With RPBE, we obtain for CdTe [F-43m, cubic] (in tension along [100], other stresses relaxed) a true tensile stress σ at ε = 15% of 4.16 GPa, a true tensile stress σ at ε = 17.5% of 4.93 GPa, a true tensile stress σ at ε = 20% of 5.70 GPa, a true tensile stress σ at ε = 22.5% of 6.46 GPa, a true tensile stress σ at ε = 25% of 7.17 GPa and a true tensile stress σ at ε = 27.5% of 7.83 GPa. With DFT (r2SCAN), we obtain for Si [Fd-3m, cubic] (in tension along [100], other stresses relaxed) a true tensile stress σ at ε = 15% of 21.3 GPa, a true tensile stress σ at ε = 17.5% of 24.4 GPa, a true tensile stress σ at ε = 20% of 26.9 GPa, a true tensile stress σ at ε = 22.5% of 28.8 GPa, a true tensile stress σ at ε = 25% of 30.1 GPa and a true tensile stress σ at ε = 27.5% of 30.6 GPa. With DFT (r2SCAN), we obtain for Ir [Fm-3m, cubic] (under a constant hydrostatic pressure of 8 GPa, in tension along [100], other stresses relaxed, stress and strain counted from the hydrostatic state) a true tensile stress σ at ε = 1% of 5.23 GPa, a true tensile stress σ at ε = 2.5% of 12.9 GPa, a true tensile stress σ at ε = 5% of 24.4 GPa, a true tensile stress σ at ε = 7.5% of 34.3 GPa and a true tensile stress σ at ε = 10% of 42.4 GPa. With DFT (r2SCAN), we obtain for Al2O3 [R-3c, rhombohedral] (corundum-type structure, in tension along [10-11], other stresses relaxed) a true tensile stress σ at ε = 1% of 4.08 GPa, a true tensile stress σ at ε = 2.5% of 9.84 GPa, a true tensile stress σ at ε = 5% of 18.1 GPa, a true tensile stress σ at ε = 7.5% of 24.7 GPa, a true tensile stress σ at ε = 10% of 29.2 GPa and a true tensile stress σ at ε = 12.5% of 31.7 GPa. Calculations on Cu [Fm-3m, cubic] (in tension along [100], other stresses relaxed) with DFT-PBEsol yield a true tensile stress σ at ε = 1% of 0.91 GPa, a true tensile stress σ at ε = 2.5% of 2.41 GPa, a true tensile stress σ at ε = 5% of 5.16 GPa and a true tensile stress σ at ε = 7.5% of 8.06 GPa. With RPBE, we obtain for C [Fd-3m, cubic] (under a constant hydrostatic tension of 2 GPa, in tension along [100], other stresses relaxed, stress and strain counted from the hydrostatic state) a true tensile stress σ at ε = 15% of 124.9 GPa, a true tensile stress σ at ε = 17.5% of 139.7 GPa, a true tensile stress σ at ε = 20% of 152.4 GPa, a true tensile stress σ at ε = 22.5% of 163.3 GPa, a true tensile stress σ at ε = 25% of 172.5 GPa and a true tensile stress σ at ε = 27.5% of 179.8 GPa. Calculations on GaAs [F-43m, cubic] (under a constant hydrostatic pressure of 4 GPa, in tension along [100], other stresses relaxed, stress and strain counted from the hydrostatic state) with DFT (r2SCAN) yield a true tensile stress σ at ε = 30% of 23.9 GPa and a true tensile stress σ at ε = 32.5% of 23.4 GPa. With RPBE, we obtain for TiSi2 [Fddd, orthorhombic] (C54 structure, axes b < a < c, in tension along [100], other stresses relaxed) a true tensile stress σ at ε = 1% of 2.83 GPa, a true tensile stress σ at ε = 2.5% of 6.63 GPa, a true tensile stress σ at ε = 5% of 11.8 GPa, a true tensile stress σ at ε = 7.5% of 15.7 GPa, a true tensile stress σ at ε = 10% of 18.5 GPa and a true tensile stress σ at ε = 11.6% of 19.3 GPa. Calculations on an ordered alloy with Ga on 1 of 6 Al sites in AlN [P63mc, hexagonal] (wurtzite structure, neutral Al5GaN6 cell of symmetry P31m, in tension along [0001], other stresses relaxed) with RPBE yield a true tensile stress σ at ε = 1% of 3.22 GPa, a true tensile stress σ at ε = 2.5% of 8.09 GPa, a true tensile stress σ at ε = 5% of 16.0 GPa, a true tensile stress σ at ε = 7.5% of 23.2 GPa, a true tensile stress σ at ε = 10% of 29.1 GPa and a true tensile stress σ at ε = 12.5% of 33.0 GPa. With DFT-PBEsol, we obtain for NiAl [Pm-3m, cubic] (in uniaxial strain normal to (100), lateral lattice held) (remark: past the first instability in r2SCAN) a true tensile stress σ at ε = 57% of 34.4 GPa, a true tensile stress σ at ε = 60% of 34.3 GPa, a true tensile stress σ at ε = 63% of 34.0 GPa and a true tensile stress σ at ε = 66% of 33.5 GPa. Calculations on PtAl2 [Fm-3m, cubic] (fluorite-type structure, in tension along [100], other stresses relaxed) with DFT-PBEsol yield a true tensile stress σ at ε = 1% of 0.92 GPa, a true tensile stress σ at ε = 2.5% of 2.20 GPa, a true tensile stress σ at ε = 5% of 4.22 GPa and a true tensile stress σ at ε = 7.5% of 6.08 GPa. Calculations on InSb [F-43m] (in tension along [100], other stresses relaxed) with DFT-PBEsol yield a true tensile stress σ at ε = 1% of 0.38 GPa, a true tensile stress σ at ε = 2.5% of 0.99 GPa, a true tensile stress σ at ε = 5% of 2.05 GPa, a true tensile stress σ at ε = 7.5% of 3.16 GPa, a true tensile stress σ at ε = 10% of 4.25 GPa and a true tensile stress σ at ε = 12.5% of 5.32 GPa. Calculations on Si3N4 [P63/m] (β-Si3N4-type structure, in tension along [0001], other stresses relaxed) with DFT (r2SCAN) yield a true tensile stress σ at ε = 15% of 51.7 GPa, a true tensile stress σ at ε = 17.5% of 55.3 GPa, a true tensile stress σ at ε = 20% of 57.8 GPa, a true tensile stress σ at ε = 22.5% of 58.8 GPa, a true tensile stress σ at ε = 25% of 58.8 GPa and a true tensile stress σ at ε = 26.2% of 57.3 GPa. With DFT (r2SCAN), we obtain for GeTe [R3m, rhombohedral] (polar rhombohedral structure, in tension along [0001], other stresses relaxed) a true tensile stress σ at ε = 1% of 0.24 GPa, a true tensile stress σ at ε = 2.5% of 0.52 GPa, a true tensile stress σ at ε = 5% of 0.88 GPa, a true tensile stress σ at ε = 6.2% of 1.01 GPa, a true tensile stress σ at ε = 6.9% of 1.05 GPa and a true tensile stress σ at ε = 7.5% of 1.07 GPa. With DFT-PBEsol, we obtain for SiC [P63mc, hexagonal] (4H polytype, in tension along [2-1-10], other stresses relaxed) a true tensile stress σ at ε = 15% of 46.4 GPa, a true tensile stress σ at ε = 17.5% of 50.0 GPa, a true tensile stress σ at ε = 20% of 52.7 GPa, a true tensile stress σ at ε = 22.5% of 54.5 GPa, a true tensile stress σ at ε = 25% of 55.5 GPa and a true tensile stress σ at ε = 27.5% of 55.9 GPa. With DFT-PBEsol, we obtain for CoSi2 [Fm-3m, cubic] (fluorite-type structure, under a constant hydrostatic pressure of 8 GPa, in tension along [100], other stresses relaxed, stress and strain counted from the hydrostatic state) (remark: past the first instability in r2SCAN) a true tensile stress σ at ε = 30% of 35.4 GPa, a true tensile stress σ at ε = 32.5% of 38.0 GPa, a true tensile stress σ at ε = 35% of 40.4 GPa, a true tensile stress σ at ε = 37.5% of 42.3 GPa, a true tensile stress σ at ε = 40% of 43.9 GPa and a true tensile stress σ at ε = 42.5% of 45.3 GPa. Calculations on RuAl [Pm-3m, cubic] (in uniaxial strain normal to (110), lateral lattice held) with DFT-PBEsol yield a true tensile stress σ at ε = 1.2% of 4.41 GPa, a true tensile stress σ at ε = 3% of 10.3 GPa, a true tensile stress σ at ε = 6% of 18.6 GPa, a true tensile stress σ at ε = 9% of 24.9 GPa, a true tensile stress σ at ε = 12% of 29.7 GPa and a true tensile stress σ at ε = 15% of 33.2 GPa. Calculations on AlAs [F-43m, cubic] (in tension along [110], other stresses relaxed) with DFT (r2SCAN) yield a true tensile stress σ at ε = 15% of 12.4 GPa, a true tensile stress σ at ε = 17.5% of 13.5 GPa, a true tensile stress σ at ε = 20% of 14.4 GPa, a true tensile stress σ at ε = 22.5% of 15.1 GPa, a true tensile stress σ at ε = 25% of 15.6 GPa and a true tensile stress σ at ε = 27.5% of 15.7 GPa. With DFT (r2SCAN), we obtain for InP [F-43m, cubic] (in tension along [100], other stresses relaxed) a true tensile stress σ at ε = 1% of 0.62 GPa, a true tensile stress σ at ε = 2.5% of 1.58 GPa, a true tensile stress σ at ε = 5% of 3.33 GPa, a true tensile stress σ at ε = 7.5% of 5.19 GPa, a true tensile stress σ at ε = 10% of 7.12 GPa and a true tensile stress σ at ε = 12.5% of 9.11 GPa. Calculations on TaN [P-6m2, hexagonal] (WC-type structure, in uniaxial strain normal to (0001), lateral lattice held) with DFT-PBEsol (remark: past the first instability in r2SCAN) yield a true tensile stress σ at ε = 33% of 113.5 GPa, a true tensile stress σ at ε = 36% of 112.3 GPa and a true tensile stress σ at ε = 39% of 109.1 GPa. Calculations on Ti [P63/mmc] (in tension along [0001], other stresses relaxed) with RPBE (remark: in r2SCAN the structure is unstable, or nearly so, even before it's strained; sensitive to the electronic smearing) yield a true tensile stress σ at ε = 45% of 22.2 GPa, a true tensile stress σ at ε = 47.5% of 22.0 GPa and a true tensile stress σ at ε = 50% of 21.7 GPa. Calculations on MoSi2 [I4/mmm] (C11b structure, in tension along [110], other stresses relaxed) with RPBE yield a true tensile stress σ at ε = 1% of 3.94 GPa, a true tensile stress σ at ε = 2.5% of 9.37 GPa, a true tensile stress σ at ε = 5% of 17.1 GPa, a true tensile stress σ at ε = 7.5% of 23.3 GPa and a true tensile stress σ at ε = 10% of 28.1 GPa. With DFT (r2SCAN), we obtain for Nb [Im-3m, cubic] (in tension along [110], other stresses relaxed) (remark: the structure may change to another form before the highest stress) a true tensile stress σ at ε = 3.1% of 0.70 GPa, a true tensile stress σ at ε = 3.8% of 1.10 GPa, a true tensile stress σ at ε = 5% of 2.45 GPa, a true tensile stress σ at ε = 7.5% of 5.49 GPa, a true tensile stress σ at ε = 10% of 8.69 GPa and a true tensile stress σ at ε = 12.5% of 12.0 GPa. With DFT (r2SCAN), we obtain for an ordered alloy with Sc on 1 of 2 Ga sites in GaN [P63mc] (wurtzite structure, neutral GaScN2 cell of symmetry P3m1, Sc fills whole (0001) planes, in tension along [0001], other stresses relaxed) a true tensile stress σ at ε = 15% of 25.7 GPa, a true tensile stress σ at ε = 17.5% of 27.5 GPa, a true tensile stress σ at ε = 18.9% of 27.7 GPa, a true tensile stress σ at ε = 20% of 27.6 GPa, a true tensile stress σ at ε = 21.2% of 27.0 GPa and a true tensile stress σ at ε = 22.5% of 26.0 GPa.